Computed values

| Formula | Symmetry | Case | observed | Functional | Result |
|---|---|---|---|---|---|
| Ho3ScBe4Si4 | P-3m1 | - | - | r2SCAN meta-GGA | average energy of a set of vacancies 2.58 eV |
| Li4OCl2 | I4/mmm | - | - | r2SCAN meta-GGA | cell volume per atom 13 Å³ per atom |
| Li-Mg-Al compound Li₂MgAl₂₀ | #65 | H in an interstitial position | - | r2SCAN meta-GGA | binding energy of a single interstitial H atom -0.59 eV; volume change on inserting one H atom 3.8 Å^3; change in total magnetic moment of the cell on adding one H atom 0.00 μB |
| rhodium tin arsenide Rh₂SnAs | #11 | (101̄) surface plane | - | r2SCAN+rVV10 | surface energy σ 1.7 J m-2 |
| yttrium tantalum oxide Y₃TaO₇ | #20 | - | - | r2SCAN meta-GGA | depth of the electron polaron state below the conduction band minimum 2.05 eV; electron self-trapping energy 0.84 eV |
| yttrium uranium oxide YUO₄ | #70 | - | - | r2SCAN meta-GGA | cell volume per atom 13 Å³ per atom |
| bismuth trioxide (Bi₂O₃) | #199 | non-spin-polarized | Bi2O3 (β, tetragonal, P-421c): band gap = 2.58 eV | r2SCAN meta-GGA | calculated minimum direct band gap 2.64 eV |
| lanthanum gold oxide LaAuO₂ | #166 | - | - | derived from the study of a defect (r2SCAN, against HSE06's band edges), and from the study of self-trapping (r2SCAN, with the carrier's self-interaction removed) | energy to replace an electron hole with H⁺ -0.40 eV |
| pyrochlore gadolinium pyrogermanate | - | neutral O vacancy defect, O-rich conditions | - | HSE06 hybrid DFT | ΔE_f 5.3 eV |
| As5 Gd1 S36 Sb17 V1 | #1 | - | - | r2SCAN+rVV10 | cell volume per atom 24 Å³ per atom |
| yttrium platinum oxide Y₂Pt₂O₇ | #227 | ion: Cu, by: interstitial, directions: 1 | - | a search for hops corrected in HSE06 (with a learned potential, which alone relaxed some or all structures) | HSE06 migration barrier of interstitial Cu along the lowest-energy path 2.19 eV |
| La3Bi5O8I4Br4 | Cmm2 | - | - | r2SCAN+rVV10 | cell volume per atom 23 Å³ per atom |
| Mg7 Se7 Te7 Tl1 Zn6 (022̄1) | #146 | - | - | r2SCAN meta-GGA | surface energy σ 0.4 J m-2 |
| Hg1 In1 Na1 Te5 Zn2 | #19 | - | - | r2SCAN+rVV10, for its lowest face | specific surface energy 0.35 J m-2; ionization potential of the surface 5.06 eV |
| cesium lithium praseodymium sulfide Cs₁₇LiPr₁₈S₃₆ | #156 | - | - | HSEsol | formation enthalpy -2.0 eV per atom |
| Ge6 Sb1 Sc2 Te12 Y1 (131) | #12 | - | - | r2SCAN+rVV10 | surface energy σ 0.5 J m-2 |